ZrTi2O (Cmmm) by PBEsol → electronic DOS in a window of about ±0.2 eV centered on the Fermi energy 0.635 states/eV per atom, average band velocity magnitude at EF 2.924 10⁵ m/s, ħω_p (directional average) 3.678 eV, ρ0λ averaged over transport directions 13.38 10⁻¹⁶ Ω m²
Hf3ZrN2S2 (P3m1) by WC → calculated E_gap 0.00 eV
YSc2InN4 (I4/mmm), +2% uniaxial strain along [110], other dimensions held by r2SCAN → strain energy 5.181 meV/atom, uniaxial normal stress (compression negative) 6.804 GPa
BaCo2GeP (I4mm) by OFR2 (remark: doubtful: it includes the strain energy of another functional's geometry) → ΔHf -0.68 eV per atom